Within hybrid DFT (HSE06), the sodium–sodium complex (Na_Sr–Na_Sr) in tetragonal strontium titanate (charge -1, spin 1/2, about C1 symmetry, nucleus: Sr with 12 O at 2.63 to 2.92 Å, 2.92 Å from the atom with the most spin) (remark: this charge is never the stable one; some of the distortion may be the host's own; the isotropic part lacks core polarization) is found to have an isotropic ⁸⁷Sr hyperfine coupling constant of 3.59 MHz and an axial hyperfine constant b(⁸⁷Sr) (with A∥ = a + 2b) of -0.15 MHz.
The strontium–strontium complex (Sr_Hf–Sr_Hf) in orthorhombic HfO2 (hafnium oxide) [Pca2_1, no. 29] (charge -1, spin 1/2, about C1 symmetry, nucleus: Sr with 8 O at 2.31 to 3.12 Å, part of the defect, 3.35 Å from the atom with the most spin) was studied in PBEsol on HSE06 geometries (remark: the electron may be partly the host's own; the isotropic part lacks core polarization), where its isotropic ⁸⁷Sr hyperfine coupling constant equals 0.10 MHz and its axial hyperfine constant b(⁸⁷Sr) (with A∥ = a + 2b) equals -0.05 MHz.